According to HSE03, BaGeSb in No. 187 (with the lattice vectors of BaGeAs) has an electronic DOS in a window of about ±0.2 eV centered on the Fermi energy of 0.472 states/eV per atom.

At the DFT-HSE06 level, Ga3PSb2 in No. 156 shows an electronic DOS in a window of about ±0.2 eV centered on the Fermi energy of 0.018 states/eV per atom.

According to r²SCAN+SOC, YRu2GeAs in No. 107 has an electronic DOS in a window of about ±0.2 eV centered on the Fermi energy of 0.344 states/eV per atom.

At the DFT-HSE06 level, TaTi2W3 in No. 38 shows an electronic DOS in a window of about ±0.2 eV centered on the Fermi energy of 0.972 states/eV per atom, a Hill shear modulus of 64.22 GPa, a Young's modulus (Voigt–Reuss–Hill average) of 175.6 GPa, a νH of 0.367, a vL (polycrystal) of 4.670 km/s and a polycrystalline transverse sound velocity of 2.139 km/s.